Computed values

compound & symmetry & case & experiment & functional & theoretical band gap [eV] \\
\hline
HfZr2O6 & P-3m1 & at 8 GPa & - & HSE06@PBE & 5.5 \\
Sr2CaGa3Ge3H3 & R3 & - & - & PBEsol & 0.4 \\
HfWN₂ & P-3m1 & +1% (10-10) biaxial strain & - & WC & 0.0 \\
SnGeSi6 & R3m & - & - & HSE06 & 0.8 \\
SnCdTe₂ & R-3m & with the lattice vectors of SnZnTe₂ & - & PBE & 0.0 \\
MoAs₂ & C2/m & [001]–[010] shear strain: +1.8% & unstrained MoAs2 (C2/m): band gap 0 eV (a metal, no gap) & PBEsol & 0.0 \\
MnPtNi₆ & P4/mmm & under uniaxial strain of -1% in the [110] direction & - & PBEsol & 0.0 \\
CaHgCl₄ & - & sheet & - & HSEsol & 3.9 \\
monoclinic InGaO₃ & - & under uniaxial strain of -0.5% in the [010] direction & unstrained InGaO3 (β-Ga2O3 type, C2/m): band gap 3.3 eV (approximate) & HSE06@PBE & 3.4 \\
ZrS₂ & - & sheet, -1.5% uniaxial strain along the shortest lattice vector & - & PBE0@PBE & 2.7 \\
ScGe2SbTe5 & P3m1 & -2% biaxial strain in the (0001) plane & - & rev-vdW-DF2 & 0.3 \\
6H-SiC & - & initial structure: P63mc, variant 2 & band gap 3.03 eV (6H, 0 K, indirect) & r2SCAN & 2.4 \\
ordered Hf₀.₂₅Ti₀.₇₅O₂ & C222 & -3% (100) biaxial strain & - & LDA & 2.1 \\
monoclinic Nb6C5 & C2/m & - & Nb6C5 (phase not stated): band gap 0 eV (a metal, no gap) & r2SCAN & 0.0 \\
LiNbO3 & P4/mbm & - & LiNbO3 (R3c): band gap 4.0 eV (approximate value) & HSE06@PBE & 3.6 \\
WC & P-6m2 & with the lattice vectors of NbC & unstrained WC (P-6m2): band gap 0 eV (a metal, no gap) & TPSS & 0.0 \\